DFT results

Crystal & Symmetry & Case & Functional & Remark & Energy of substitution [eV] \\
\hline
Sc₃Ni₇P₄ (scandium nickel phosphide) & No. 12 & manganese-for-nickel substitution (Mn_Ni) (site 2 of 4), 1 in 14 & DFT-LDA & doubtful: it includes the strain energy of another functional's geometry & 0.75 \\
WGe2 & I4/mmm & Mn substituting for Ge, 1 in 18 & OFR2 & doubtful: it includes the strain energy of another functional's geometry & 0.44 \\
CaPt₇Bi₂P₂ (calcium platinum bismuth phosphide) & No. 139 & nickel-for-platinum substitution (Ni_Pt) (12-fold site), 1 in 14 & hybrid DFT (HSE06) & - & 1.13 \\
γ-AlTi & - & gadolinium-for-titanium substitution (Gd_Ti), 1 in 16 & SevenNet-0 (machine-learned potential) & - & 0.80 \\
triclinic CaGe₂O₅ & - & tungsten-for-calcium substitution (W_Ca), 1 in 4 & r2SCAN+D3(BJ) & - & 8.96 \\
CdGa4O7 & C2/c & Ni substituting for Ga (site 2 of 2), 1 in 8 & hybrid DFT (HSE06) & doubtful: it includes the strain energy of another functional's geometry & 3.01 \\
Sr3Sc2Cu2O5Se2 & I4/mmm & Bi substituting for Se, 1 in 4 & PET-MAD-S 1.6 (machine-learned potential) & - & 2.50 \\
HfZrNb₂S₈ (hafnium zirconium niobium sulfide) & No. 12 & phosphorus-for-sulfur substitution (P_S) (site 1 of 4), 1 in 16 & DFT-LDA & doubtful: it includes the strain energy of another functional's geometry & 1.66 \\
MgPt₅As (magnesium platinum arsenide) & No. 123 & silver-for-magnesium substitution (Ag_Mg), 1 in 4 & DFT (PBEsol) & - & 2.94 \\
double perovskite InOsCa₂O₆ & - & gallium-for-indium substitution (Ga_In), 1 in 4 & DFT (r2SCAN) & not the ground state & -0.34 \\
phenacite-type Ge₃N₄ & - & tellurium-for-germanium substitution (Te_Ge), 1 in 12 & DFT-LDA & doubtful: it includes the strain energy of another functional's geometry & 4.47 \\
Pd-Al-Bi compound Pd₉Al₂Bi & No. 123 & cadmium-for-bismuth substitution (Cd_Bi), 1 in 4 & PET-OMAD-S (machine-learned potential) & - & -0.20 \\
paraelectric SbSI & No. 62 & phosphorus-for-antimony substitution (P_Sb), 1 in 8 & HSE06+D3(BJ) & - & 0.76 \\
InCdSbS & No. 160 & copper-for-cadmium substitution (Cu_Cd), 1 in 7 & PET-MAD-S 1.6 (machine-learned potential) & - & 1.13 \\
L12 Ni₃Mn & - & titanium-for-manganese substitution (Ti_Mn), 1 in 8 & DFT (PBEsol) & - & -1.56 \\
PdSe2 & Pa-3 & Y substituting for Pd, 1 in 8 & MS0 & - & -2.86 \\
FrKCl2 & R-3m & Rb substituting for K, 1 out of 7 & r2SCAN+rVV10 & - & -0.01 \\
Zr₅NbC₆ (zirconium niobium carbide) & No. 12 & nitrogen-for-carbon substitution (N_C) (site 2 of 2), 1 in 18 & SevenNet-l3i5 (machine-learned potential) & - & -1.78 \\
Na2NbF6 & P42/mnm & Sb substituting for Nb, 1 in 4 & hybrid DFT (HSE06) & doubtful: it includes the strain energy of another functional's geometry & 2.52 \\
RbKPtTe2 & Imm2 & Na substituting for Rb, 1 in 8 & mBEEF & doubtful: it includes the strain energy of another functional's geometry & 0.59 \\
Hf-Mn-Ag compound Hf₃Mn₂Ag & No. 123 & zinc-for-silver substitution (Zn_Ag), 1 in 4 & DFT (r2SCAN) & - & -0.23 \\
ZnCu₂SiS₂Te₂ & No. 42 & arsenic-for-sulfur substitution (As_S), 1 in 8 & r2SCAN+D4 & - & 1.27 \\
Ru-Rh-Al compound RuRhAl₂ & No. 225 & iridium-for-rhodium substitution (Ir_Rh), 1 in 8 & OFR2 & doubtful: it includes the strain energy of another functional's geometry & 0.15 \\
ZrNi₂Si₂ (zirconium nickel silicide) & No. 139 & gallium-for-nickel substitution (Ga_Ni), 1 in 10 & mBEEF & doubtful: it includes the strain energy of another functional's geometry & 1.39 \\
Ta-Nb-Co-Ni compound TaNbCo₅Ni & No. 123 & copper-for-cobalt substitution (Cu_Co) (next to 8 Co and 4 Nb), 1 in 20 & DFT (r2SCAN) & doubtful: the cells may be in different spin or electronic states, so their differences needn't come from the stated change & -0.86 \\
Y-Au-Al compound Y₃Au₂Al₃ & No. 157 & nickel-for-gold substitution (Ni_Au), 1 in 6 & OFR2 & doubtful: it includes the strain energy of another functional's geometry & 0.79 \\
SrMg₂N₂ (strontium magnesium nitride) & No. 99 & silicon-for-nitrogen substitution (Si_N) (site 2 of 2), 1 in 16 & LAK & doubtful: it includes the strain energy of another functional's geometry & 2.61 \\
TiCoGe (titanium cobalt germanide) & No. 157 & ruthenium-for-germanium substitution (Ru_Ge) (next to 3 Co and 6 Ti), 1 in 9 & DFT-LDA & doubtful: it includes the strain energy of another functional's geometry & 2.66 \\
TaNiSi (tantalum nickel silicide) & No. 166 & aluminum-for-silicon substitution (Al_Si), 1 in 8 & DFT (PBEsol) & - & 0.32 \\
Ti-Mo-Al compound TiMo₂Al & No. 216 & gallium-for-aluminum substitution (Ga_Al), 1 in 16 & DFT (PBEsol) & - & 0.01 \\
Pd₂AuSi₄ (palladium gold silicide) & No. 166 & aluminum-for-silicon substitution (Al_Si) (7-fold site), 1 in 28 & hybrid DFT (HSE06) & - & -0.83 \\
SrCu₂O₂ (strontium copper oxide) & No. 141 & tellurium-for-copper substitution (Te_Cu), 1 in 12 & r2SCAN+rVV10 & doubtful: it includes the strain energy of another functional's geometry & 0.91 \\